According to r2SCAN, arsenopyrite iron arsenic sulfide has a calculated band gap of 0.80 eV. In the lab, it shows a band gap of 0.78 eV. At the PBEsol level, GeSi5 (Imm2) shows a lattice constant a of 3.868 Å, a lattice constant b of 11.59 Å, a lattice constant c of 5.463 Å, a density of 2.889 g/cm³, a mean distance to the nearest neighbour of 2.357 Å and a shortest distance from Ge to its first shell of neighbours of 2.389 Å.